Li2SiTe3 in Imm2, orthorhombic; HSE06; conduction-band effective mass: 0.31 m_0
Ta7Mo in P4/mmm, tetragonal; PET-OMAD-S (machine-learned potential); atomic volume: 17.3 Å³ per atom
B2 MnPd in Pm-3m, cubic, ε_biax = +2.4% in the (001) plane; PBEsol (remark: not the ground state); magnetic moment: 2.21 Bohr magnetons per atom
CsInMo2O8 in P-3m1, trigonal; PBEsol; E_form: -2.03 eV/atom
Pd5Co2Sn in I4/mmm, tetragonal; MACE-MPA-0 (machine-learned potential); atomic volume: 15.0 Å³ per atom
Sc2Co2Al in Immm, orthorhombic; OFR2; E_form: -0.46 eV/atom
La2FeScSe6 in Fm-3m; PBEsol; DOS within ~0.2 eV of E_F: 0.569 states/eV per atom; DOS spin polarization near E_F: -83.36 %
Mn3NP in Cmcm, orthorhombic, FM; OFR2; magnetic moment: 1.41 Bohr magnetons per atom
ScNi2Pt2Au in Imm2, orthorhombic, ε_biax = +0.8% in the (001) plane; PBEsol+DMFT; long-time d-shell moment in the paramagnet (maximum over sites): 0.238 Bohr magnetons; largest equal-time local magnetic moment of any d shell: 1.033 Bohr magnetons; quasiparticle mass enhancement 1/Z: 1.591
Sc2CuAl3 in P3m1, trigonal; PET-OMAD-S (machine-learned potential) (remark: without LO-TO splitting); highest optical phonon frequency at Γ: 397 cm^-1
KMg4PAs2 in P4/mmm, tetragonal; HSE06; E_form: -0.75 eV/atom
Ba2AsBr in R-3m, rhombohedral; rSCAN (remark: doubtful); harmonic average of the effective mass of holes over crystal directions: 1.456 m_0
TaRuNiPt in Pmmm, orthorhombic; SevenNet-0 (machine-learned potential); Voigt–Reuss–Hill shear modulus: 61.47 GPa; Young's modulus (Voigt–Reuss–Hill average): 170.6 GPa; Voigt-Reuss-Hill Poisson ratio ν_VRH: 0.388; polycrystalline longitudinal sound velocity: 4.672 km s⁻¹; polycrystalline transverse sound velocity: 2.001 km s⁻¹; Debye temperature derived from elastic moduli: 276.2 K
ZrTeSe4 in C2/m, +3% biaxial strain in the (100) plane; r²SCAN+D3(BJ); conduction-band effective mass: 0.13 m_0
VIrCoSn in F-43m, cubic, same cell size and shape as MnIrCoSn; r²SCAN; calculated energy gap: 0.00 eV
NaScAg2Cl6 in R3, rhombohedral, at p = 6 GPa; HSE06 (remark: doubtful: two programs disagree under PBEsol); harmonic average of the effective mass of holes over crystal directions: 4.501 m_0